Computed values

Q: What does r2SCAN give for an O atom (bonded to 1 In and 3 Ga; 3.75 Å from the defect) at interstitial H (charge -1; as H on metal; nearest metals Zn at 1.7 Å, Zn at 2.1 Å, Ga at 2.5 Å, In at 3.2 Å and Zn at 3.4 Å) in amorphous 1:3:2 indium-gallium-zinc oxide (remark: such values missed their lab check; a learned potential made the glass; usually not the lowest form at this charge)?
A: The C_Q (e²qQ/h) of ¹⁷O is 2.94 MHz and the η (EFG) is 0.88.

Q: What does r2SCAN give for interstitial Ru in amorphous Ni₅₀Ta₅₀ (relaxed from the largest voids, mean over sites) (remark: a learned potential made the glass)?
A: The net atomic charge of Ru from Bader analysis, saddle point of the easiest hop is -1.02 e, the volume enclosed by the zero-flux surfaces around Ru at the lowest-barrier hop's saddle point is 17.3 Å^3, the magnetic moment of Ru at the easiest hop's saddle is 0.0 μ_B and the minimum Ru–neighbour separation at the saddle point of the most facile hop is 2.39 Å.

Task: estimate the r2SCAN+rVV10 with HSE06 band edges result for Bi incorporated on the W sublattice (Bi_W) in 2H-WSe₂ (remark: spin-orbit coupling matters here, and is left out; a lower state may be missing; a charge may not be stable; this method missed its lab check).
Answer: transition level ε(1+/0) measured from the VBM 0.06 eV and transition level ε(1+/0) measured down from the CBM 1.44 eV

Q: What does HSE06 on r2SCAN geometries give for an O atom (bonded to 3 In and 1 Ga at 1.87 to 2.32 Å) in amorphous 3:1:1 indium-gallium-zinc oxide (defect-free, quenched sample 2) (remark: such values missed their lab check; a learned potential made the glass)?
A: The C_Q (e²qQ/h) of ¹⁷O is 2.77 MHz.

Task: estimate the LDA result for tetragonal (P42/nmc) HfO2 with Al on 6.25% of the cation sites and Ta on 6.25% of the cation sites (clamped to the polar phase's (001) plane at 0% biaxial strain, in its own lowest orientation, one quasi-random Hf28Al2Ta2O64 cell) (remark: not checked against measurements; the tetragonal cell is distorted, and is tetragonal only on average).
Answer: average high-frequency dielectric constant ε∞ 5.07

Task: estimate the RPBE result for the Ir monomer at an A step (square microfacet) on Cu(111) (remark: the same calculation in r2SCAN+rVV10 missed its lab check on barriers; the adatom is metastable, as it's lower once it enters or rearranges the surface).
Answer: diffusion barrier for hops on the terrace above the step 0.145 eV, step-edge diffusion barrier (hopping along the step's foot) 0.581 eV, interlayer hopping barrier Ea, upper step edge → lower terrace 1.174 eV, additional step-edge barrier for hopping down, taken as descent saddle energy minus terrace saddle energy 0.836 eV, activation energy for step descent via the exchange mechanism, starting at the upper edge 0.032 eV and ΔEES for the exchange mechanism, ETS(descent) − ETS(terrace) -0.305 eV

Task: estimate the CCSD(T)//ωB97X-D3(BJ) result for the Cl-loss channel forming SiClBr⁻ in DEA to gaseous SiCl₂Br (remark: not checked against measurements).
Answer: Eth (thermochemical, 0 K) 1.48 eV

Task: estimate the vdW-DF2 result for thiophene adsorbed on bare CoSi2(111), ending in a Si-Co-Si trilayer (coverage 0.91 per nm², intact).
Answer: shortest S-Co bond length between adsorbate and surface 2.38 Å

Q: What does rev-vdW-DF2 give for CH₃C(CH)CH adsorbed on the Si-terminated (101̄1) surface of hexagonal MoSi₂ (remark: this method missed its lab check)?
A: The E_form using CH₄ gas and H₂ gas as references is 2.70 eV.

Task: estimate the ωB97M-V with measured sublimation enthalpies result for the gas-to-solid reaction forming one Mo(s) from MoF₆(g) and 3/2 SiH₄(g), with 3/2 SiF₄(g) and 3 H₂(g) as by-products (remark: this method missed its lab check).
Answer: reaction enthalpy at 298 K -8.68 eV

Q: What does harmonic transition-state theory on optB88-vdW//rev-vdW-DF2 give for the loss of one H atom from adsorbed CHCHCCH to the Ru(101̄1) surface, leaving CHCCHC* and H* (remark: the same calculation in rev-vdW-DF2 missed its lab check on barriers)?
A: The log10(kf/s⁻¹) at 200 °C is 8.4, the log10(kf/s⁻¹) at 300 °C is 9.3, the log10(kf/s⁻¹) at 400 °C is 9.9 and the base-10 logarithm of the per-site reverse rate constant in s⁻¹ at 300 °C and unit coverages is 6.4.

Q: What does ωB97M-V/SMD//B3LYP-D4 give for the first transition state in the aqueous cleavage of the Si-O bond of Si(CH3)2F-OSiH3 (a cluster model of a low-k organosilicate) by HF (3 further explicit waters, etchant at 1 mol/L, associative path; at this point: Si-F forms and 2 H transfers)?
A: The Si(central)–O(leaving) Wiberg index is 0.66, the partial charge on the central Si from IAO population analysis is 1.73 e, the q_IAO(leaving O) is -0.99 e and the Si-F Wiberg bond order (forming bond) is 0.32.